Task: estimate the DFT-PBE result for ZrNiF6 in Fm-3m, no. 225.
Answer: cell parameter a 8.073 Å, calculated density 3.332 g/cm3 and mean nearest-neighbour distance 2.014 Å

Q: What does DFT-PBEsol give for AlB3N3P in Cm (+1% biaxial strain in the (001) plane)?
A: The cell parameter a is 12.34 Å, the b is 2.816 Å, the unit-cell edge length c is 4.873 Å, the calculated density is 2.740 g/cm3, the mean nearest-neighbour distance is 1.578 Å and the distance from nitrogen to the closest atom in its first coordination shell is 1.395 Å.